DFT results

At the transition-state theory on r2SCAN+rVV10 level, the reaction Si-N + NH3 → Si-NH2 + H-N of one molecule with one Si-N bond in Si3N4 in the amorphous state (breaking one 1.65 Å bond picked so that both TS and product lie low in energy, where the target Si has 4 bonds to N and the outgoing N has 3 to Si, the breaking one meeting the others at 118° and 132°) (remark: not checked against measurements; a learned potential made the glass; the attacked bond doesn't fully break; no tunnelling or back reaction) shows a log10 of the attempt frequency in s⁻¹ at 900 °C, including the zero-point energy factor of 13.7.
At the binary-encounter-Bethe (BEB) theory on Hartree-Fock orbitals with an ωB97M-V threshold level, gaseous C3H6 (name: propene) (remark: not checked against measurements) shows a k_ion (Maxwellian electrons, k_BT = 2 eV) of 1.7e-16 m³/s, a k_ion (Maxwellian electrons, k_BT = 3 eV) of 1.4e-15 m³/s, a k_ion (Maxwellian electrons, k_BT = 5 eV) of 9.3e-15 m³/s and a k_ion (Maxwellian electrons, k_BT = 10 eV) of 5.1e-14 m³/s.
At the PBEsol on r2SCAN+rVV10 geometries level, paired Sr_Hf and V_O at the 180° DW on (010) in o-Hf0.5Zr0.5O2 (Pca2_1) (tetragonal distortion in antiphase across a Pbca-like boundary, polar layers not offset, cation planes alternating along the c axis, net charge 0, pair at nonpolar parent coordinates (0, 0, 0) and (0.25, -0.25, -0.25), O site of coordination number 3, 53 Å² of boundary per pair, boundary motion with O traversing the cation plane) (remark: not checked against measurements) shows an energy barrier for moving the defect-free domain wall over the same wall area of 0.729 eV.
According to CCSD(T)//ωB97X-D3(BJ), the gas-phase dissociation SO2Br → SO2 + Br (remark: not checked against measurements) has a D_0 of -0.10 eV.
At the r2SCAN-D4//ωB97X-D3(BJ) level, the gas-phase reaction Mo(CO)5 + HOSiH2OSiH2OH → MoH(OSiH2OSiH2OH)(CO)5 (second reactant: a molecular model of a pair of neighbouring silanols; surface modeled: silica) (remark: not checked against measurements; the product's new H bridges the metal and a ligand's carbon) shows a heat of reaction ΔH at 298 K of 14.6 kJ mol⁻¹.
At the transition-state theory on optB88-vdW//r2SCAN+rVV10 level, the reaction Hf(OtBu)4 → C16H35HfO4* + H* (by C-H scission; Hf(OtBu)4 = tetrakis(tert-butoxo)hafnium) at a full inhibitor layer of acetylacetone (enol) (bound by Hacac → C5H7O2* + ½ H2; 2.7 per nm²), less one molecule per cell, on clean W(110) surface (1.48 nm² surface unit cell, gas-phase pressure of 10 Pa) (remark: not checked against measurements; with estimated vibrations) shows a log k_b (base 10, backward reaction, s⁻¹) at 250 °C of 7.0 and a log10 of the reactive sticking probability at 250 °C of -4.1.
At the transition-state theory on r2SCAN-D4//PBE0-D3(BJ) level, the gas-phase reaction SiMe3(NMe2) → SiHMe3 + MeN=CH2 (remark: not checked against measurements) shows a lg(k∞/s⁻¹) at T = 200 °C of -22.9, a lg(k∞/s⁻¹) at T = 300 °C of -16.6 and a lg(k∞/s⁻¹) at T = 400 °C of -12.2.
At the r²SCAN level, wurtzite Al0.75Sc0.25N containing 8.33 at.% gallium relative to total cations ((0001) film, ε_xx = ε_yy = +3%, single SQS cell (Al32Sc12Ga4N48), single ferroelectric domain) (remark: not checked against measurements) shows an e33 of 2.95 C/m², an e31 of -0.55 C/m², an e15 of -0.08 C/m² and an e31,f of -2.42 C/m².
At the r2SCAN + harmonic transition-state theory level, O-vacancy defect near the interface of an amorphous HfO2 film on amorphous InGa3Zn2O8 (1.0 Å into the amorphous HfO2 from interface 1, total charge +1, reaction: H in the O vacancy → the vacancy + H on a nearby anion) (remark: one path at one site in one model; only H's modes are counted; no tunnelling; not checked against measurements) shows a forward kinetic isotope effect, k_H/k_D, at 125 °C of 1.8 and a forward kinetic isotope effect, k_H/k_D, at 400 °C of 1.6.
At the r2SCAN+rVV10 level, tetragonal (P42/nmc) ZrO2 with Cr on 18.8% of the cation sites and compensating vacancies on 4.69% of the O sites (stress-free, one quasi-random Zr26Cr6O61 cell) (remark: the tetragonal cell is distorted, and is tetragonal only on average) shows a theoretical density of 5.819 g/cm³ and an effective phonon frequency of the polar modes of 281 1/cm.
According to CCSD(T)//ωB97X-D3(BJ), CH2I⁻ formation through loss of neutral CH3 in DEA to gaseous C2H5I (parent molecule: iodoethane) (remark: not checked against measurements) has a thermodynamic threshold energy at 0 K of 2.65 eV.
At the PBE0-D3(BJ)//ωB97X-D3(BJ) level, cleavage of the AsOF–F bond in gas-phase AsOF2 (remark: not checked against measurements) shows a D_0 of 2.53 eV.
According to PBEsol, a 5-atom Sb cluster on monolayer WS2 (unreacted with the surface) (remark: the same calculation in r2SCAN+rVV10 missed its lab check) has an energy of the heaped or upright form less the flat-lying form of -1.08 eV.
According to RPBE, a zinc substitutional on molybdenum in tetragonal MoSi2 (remark: not checked against measurements) has a relaxation volume of 4.2 Å3, a slope of the defect formation energy versus biaxial strain in the (001) plane (tensile positive) of -141 meV/% and a formation energy change per unit tensile strain under [100] uniaxial stress of -53 meV/%.
At the r²SCAN level, C on Si's site in CaSi2 in R-3m (the 6c Si site whose nearest neighbor is Si at 2.43 Å) shows a ΔV_rel, 192-site supercell of -19.4 Å3, a shortest defect–Si distance of 2.00 Å, an off-center displacement of the C defect atom of 0.31 Å and a Bader charge of the C defect atom of -2.40 e.
At the HSE06 (relaxed in HSE06) level, interstitial H in amorphous In-Zn oxide (In:Zn = 2:1) (168-atom sample no. 3) (remark: a learned potential made the glass; not checked against measurements; the RPA puts such levels lower in energy) shows a +1/-1 charge-state transition level measured downward from the CBM (each charge at its preferred site, non-hydride configurations excluded at -1) of -1.38 eV and a depth of the thermodynamic transition level ε(+1/-1) below the CBM, using the most stable site for each charge of -0.79 eV.
At the rev-vdW-DF2 level, dissociation of adsorbed Ni(CH3N(CH3)CH2C(CH3)O) into Ni* and CH3N(CH3)CH2C(CH3)O* on Ni(111) (remark: this method puts whole depositions too far uphill) shows a reaction energy E_rxn, non-interacting separate adsorbates of 0.37 eV.
At the PBEsol + Boltzmann transport with a constant mean free path level, CaPt2 in P63/mmc (r2SCAN structure) (remark: the same calculation in r2SCAN missed its lab check; a component's sign depends on the scattering that is assumed) shows an ordinary R_H at 295 K (H ∥ a, low-field limit, negative if electron-like) of -5.43 ×10⁻¹⁰ m³/C, a low-field ordinary R_H (295 K, H ∥ c) of -2.37 ×10⁻¹⁰ m³/C and an ordinary R_H at 295 K (low-field limit, directional average, negative if electron-like) of -4.41 ×10⁻¹⁰ m³/C.
At the PBEsol on HSE06 geometries level, Y on Si's site in diamond cubic Si in Fd-3m (charge 0, spin 1/2, about C1 symmetry, nucleus: Si with 4 Si at 2.34 to 2.36 Å, 5.27 Å from the atom with the most spin) (remark: sensitive to the k-mesh; the isotropic part lacks core polarization) shows an isotropic ²⁹Si hyperfine parameter A_iso of -15.3 MHz and an anisotropic ²⁹Si hyperfine constant b (A∥ = a + 2b) of -2.53 MHz.
According to PBEsol on rescaled r2SCAN geometries, H trapped at a vacancy of C in NbC in Fm-3m (remark: not checked against measurements) has a log10 of the vacancy concentration per host atom required to trap 50% of the H at 100 °C of -30.9, a log10 of the vacancy concentration per host atom required to trap 50% of the H at 400 °C of -17.1 and a log10 of the vacancy concentration per host atom required to trap 50% of the H at 800 °C of -10.8.
According to r2SCAN+rVV10, the reaction O-H* + SiMe3(NMe2) → O-SiMe3* + HNMe2 (first ligand exchange) on amorphous InGaZnO4 with 6.9 OH groups per square nanometer (in-plane supercell area 1.16 nm²) (remark: not checked against measurements; one patch of a glass that a learned potential made) has an E_ads of the unreacted molecule (negative = bound) of -1.02 eV, a reaction energy ΔE, separated reactants → separated products of -0.94 eV, an E_rxn at the most stable site found (separated products vs. separated reactants) of -1.07 eV, a ΔE_rxn from the separated reactants to the adsorbed products, prior to desorption of -1.50 eV and an energy needed to release the adsorbed product into the gas phase of 0.56 eV.
According to HSE06-D3(BJ)//r2SCAN+rVV10, the reaction O-H* + MoOCl4 → O-MoOCl3* + HCl at a full inhibitor layer of bis(dimethylamino)dimethylsilane (bound by SiMe2(NMe2)2 + H* → SiC4H12N* + C2H7N; 2.1 per nm²), less one molecule per cell, on amorphous SiO2 surface bearing 4.1 OH groups per nm² (in-plane cell area 1.45 nm²) (remark: not checked against measurements; its electronic state is in doubt; one patch of a glass that a learned potential made; the reference layer relaxed to a lower form; the slab has a lower form) has a TS energy relative to separated reactants of 0.22 eV and an increase in TS energy caused by the inhibitor, relative to the uninhibited surface, each at its best site of 0.63 eV.
At the r²SCAN level, an In atom (bonded to 6 O; to 5 O without the defect; 2.70 Å from the defect) at an O vacancy holding two H (charge 0; as two H on metals; the missing O was bonded to 4 In; nearest metals In at 1.8 Å, In at 2.4 Å, In at 2.5 Å, In at 3.1 Å and In at 3.7 Å) in In2O3 in the amorphous state (remark: not checked against measurements; a learned potential made the glass; with the core hole its sign may differ) shows an initial-state In 1s binding energy relative to the average for indium in the defect-free film of -0.25 eV and an In 1s binding energy shift in the initial-state approximation, relative to the same atom without the defect of -0.07 eV.
At the r2SCAN+rVV10 level, NO adsorbed on Mo(110)-(2×1)-O with 0.5 ML O in threefold hollows (not dissociated, surface concentration 0.89E14 cm-2) (remark: not checked against measurements; a bond of the surface opens) shows a binding energy to the surface (negative if bound) of -3.06 eV.